DFT results

formula & space group & functional & net magnetic moment [μB/atom] \\
\hline
Cr3O24P6Ti4 & P-1 & r2SCAN+U & 0.00 \\